Simulation summary

formula, space group, system, functional, remark, half-trace of the in-plane stress tensor (compression negative) [GPa]
rhombohedral BaBiO3, "R-3, #148", "ε_biax = +2.25% in the (11-20) plane, all other strains zero", DFT (PBEsol), -, 4.968
Ga2Se2S, "Cm, #8", -4.5% (100) biaxial strain, r2SCAN+D3(BJ), doubtful, -6.741
ZrTe, P4/nmm, -2.4% biaxial strain in the (001) plane, DFT-LDA, -, -5.868
Ag3As11, "Cm, #8", +1% (001) biaxial strain, r2SCAN meta-GGA, doubtful: a label or description may not fit the structure that was computed, 0.692
MgGeO3, P21/m, +2.4% biaxial strain in the (001) plane, DFT-LDA, -, 6.067
HfPdNi2Ge2, "P4mm, #99", +2% (001) biaxial strain, r2SCAN meta-GGA, -, 2.317
In4N2PSb, P3m1, "-3% biaxial strain in the (0001) plane, other dimensions held", DFT (PBEsol), -, -5.273
Sn5S2Se2Te, "R3m, #160", "ε_biax = +2.4% in the (10-10) plane, all other strains zero", HSE06 hybrid DFT, -, 1.638